DFT results

[DFT (PBEsol)] (110)-oriented Rh₄CrTi₅ surface [No. 123], 6.3 Å film: work function Φ = 4.30 eV
[r2SCAN meta-GGA] (100)-oriented SnInCu surface [No. 129], 6.7 Å film: work function Φ = 4.34 eV
[HSE06 hybrid DFT] (112̄0)-oriented Sc₂SbSe surface [No. 187], 7.9 Å film: work function Φ = 3.86 eV
[MGGAC] (110)-oriented Pd₂B surface [No. 58], 13.8 Å film: work function Φ = 4.32 eV
[r2SCAN meta-GGA] (101)-oriented ZnTi₅Sb₂ surface [No. 140], 6.9 Å film: work function Φ = 3.73 eV
[HSE06 hybrid DFT] (101̄0)-oriented In₂Ti₆O surface [No. 164], 10.2 Å film: work function Φ = 4.16 eV
[mBEEF] (010)-oriented Zn₂Ag₅Ba surface [No. 71], 11.4 Å film: work function Φ = 3.65 eV
[DFT-LDA] YZr2N3 [P-3m1], (10-10) surface, 14.2 Å film: work function Φ = 3.56 eV
[r2SCAN+rVV10] (112̄0)-oriented Cu₃AgNi surface [No. 160], 5.2 Å film: work function Φ = 4.36 eV
[vdW-DF-cx] (111)-oriented L12 AgPd₃ surface, 4.5 Å film: work function Φ = 5.19 eV
[r2SCAN meta-GGA] (110)-oriented In₂TaTi surface [No. 123], 4.1 Å film: work function Φ = 4.24 eV
[r2SCAN+SOC] (100)-oriented Au₇Pd₅ surface [No. 12], 6.4 Å film: work function Φ = 5.14 eV
[HSE06 hybrid DFT] Ir3Al4 [R-3m], (0001) surface, 13.5 Å film: work function Φ = 4.56 eV
[HSE06 hybrid DFT] (110)-oriented SnFeRuZr surface [No. 216], 4.4 Å film (remark: doubtful: this k-mesh is coarse for a metal): work function Φ = 3.73 eV
[v2-sregTM] TiWN [I41md], (110) surface, 8.9 Å film: work function Φ = 3.69 eV
[HSE06 hybrid DFT] (100)-oriented W₄Ti₃ surface [No. 42], 7.9 Å film: work function Φ = 3.75 eV
[DFT-LDA] (100)-oriented Al₂Cu₂Ca surface [No. 139], 4.1 Å film: work function Φ = 3.26 eV
[r2SCAN meta-GGA] (001)-oriented GaCuMg₄ surface [No. 15], 4.8 Å film: work function Φ = 3.52 eV
[r2SCAN+D3(BJ)] (0001)-oriented In₂Te₃ surface [No. 167], 13.3 Å film (remark: doubtful): work function Φ = 5.73 eV
[r2SCAN+rVV10] Co2Pd3Ni4 [C2/m], (110) surface, 10.2 Å film: work function Φ = 4.57 eV
[DFT (PBEsol)] NbCuSn [Pnma], (001) surface, 11.8 Å film: work function Φ = 4.20 eV
[r2SCAN+SOC] (010)-oriented PdSrBa₂ surface [No. 71], 6.1 Å film: work function Φ = 2.29 eV
[r2SCAN+D3(BJ)] (001)-oriented AgPt₅Mg₆ surface [No. 10], 6.8 Å film: work function Φ = 4.26 eV
[SOGGA] (110)-oriented CuAg₂Mg surface [No. 225], 8.9 Å film (remark: doubtful: the k-mesh, or the interpolation on it, may be too coarse): work function Φ = 4.12 eV
[optB88-vdW] Zn₅Ni₂La, slab cut parallel to the (010) plane, about 7 Å thick (on the ordered crystal's own axes), with Cd for the outermost Zn: work function Φ = 3.87 eV
[DFT (PBEsol)] (010)-oriented AuScY₂ surface [No. 44], 10.2 Å film: work function Φ = 3.46 eV
[r2SCAN meta-GGA] (101̄0)-oriented AuYbSb surface [No. 186], 8.1 Å film: work function Φ = 4.09 eV
[HISS] (110)-oriented ZnCuLaMg surface [No. 216], 4.9 Å film: work function Φ = 2.87 eV
[r2SCAN meta-GGA] Nb4AlC2As [P-6m2], (11-20) surface, 6.4 Å film: work function Φ = 3.79 eV
[DFT (PBEsol)] (001)-oriented Al₂AuCa surface [No. 63], 10.5 Å film: work function Φ = 4.12 eV
[BLYP] MgIrGe [P4/nmm], (100) surface, 10.2 Å film: work function Φ = 3.66 eV
[r2SCAN meta-GGA] (311)-oriented β-W surface, 5.1 Å film: work function Φ = 4.25 eV [expt.: W (bcc, Im-3m): work function 4.5 eV (single crystal, (311) face, probe-hole field emission microscopy)]